Compound; Space group; Case; Method; Result; measured
BiMgRaH; P3m1; -; WC; calculated smallest valence-to-conduction band gap at the same k-point 1.555 eV; -
ZnHgMgS₃; P3m1; -; LDA; harmonic average of the effective mass of holes over crystal directions 0.350 m_0; -
IrNi3Cu4; Cmm2; -; PBEsol; "polycrystalline longitudinal sound velocity 5.292 km/s; shear sound speed (polycrystalline) 2.631 km/s; ΘD (elastic) 390.9 K"; -
Cs2CuCo3F12; R-3m; -; PBE+U; maximum atom-resolved spin moment 3.130 Bohr magnetons; -
ordered Sn₀.₅Ge₁.₅C₃; I4̄m2; -; PET-OMAD-S (machine-learned potential); lowest optical phonon frequency at Γ (imaginary shown as negative) 90.81 cm^-1; -
SnTi; P6₃/mmc; -; rSCAN; calculated band gap 0.00 eV; -
CdS; R3m; -; PBEsol; harmonic average of the effective mass of holes over crystal directions 0.319 m_0; CdS (wurtzite, P63mc): hole mass = 0.8 m_e
AlBN₂; P3m1; -; PBEsol; static dielectric constant ε0 10.3; -
TiMnCl₆; R3̄; +2.25% [112̄0]/[0001] shear strain; HSE06; calculated band gap 2.77 eV; -
TiCa₂O₄; P4₁22; uniaxial strain ∥ [001]: +0.5%; HSE06; mean strain normal to the load axis -0.184 %; -
Bi₃ScSb₂Te₉; P3m1; -; HSE06+D3; calculated band gap 0.66 eV; -
Ti₃SSe₃Te₂; P3m1; -; r2SCAN+D3(BJ); D(E) averaged from about 0.2 eV below to about 0.2 eV above EF 0.337 states/eV per atom; -
GaSCl; Amm2; -; rev-vdW-DF2; mean atomic volume 26.0 Å³ per atom; -
AuAg₂; P3̄m1; -; LDA; mean atomic volume 16.3 Å³ per atom; -
In3Al3As2Sb4; P3m1; -; PET-OMAD-S (machine-learned potential); compression modulus 49 GPa; -
Cu2InGaS4; I-42m; -; r2SCAN; mean atomic volume 19.8 Å³ per atom; -
VTa₂HfC₃; R3m; biaxially strained by -2% in the (0001) plane; MACE-MPA-0 (machine-learned potential); mean atomic volume 11.8 Å³ per atom; -
ZnMnPbF₆; P312; -; PBEsol; mean atomic volume 14.9 Å³ per atom; -
WRe₄Ta₂; C2/m; -; HSE12s; mean atomic volume 15.6 Å³ per atom; -
Sn₃TiS₈; R3̄m; biaxially strained by -1% in the (112̄0) plane; r2SCAN; relative change in the (112̄0) interplanar spacing 0.593 %; -
Mg2CdZnTe4; Cm; -1% uniaxial strain along [001]; PBEsol; harmonic average of the effective mass of holes over crystal directions 0.325 m_0; -
Rh₂MnSc; P4/mmm; -; MVS; net magnetization 1.16 μB/atom; -
ordered BCl₁.₅I₁.₅; P6̄; under 1.5 GPa pressure; HSE06+BSE; lowest direct exciton binding energy 1.609 eV; -
Ni₄Fe₃W; I4/mmm; -; PBEsol; "density ρ 10.93 g cm⁻³; mean nearest-neighbor separation 2.471 Å; unit-cell edge length a 3.494 Å; unit-cell parameter c 14.58 Å; avg. NN distance at the Fe site (12 neighbors) 2.502 Å"; -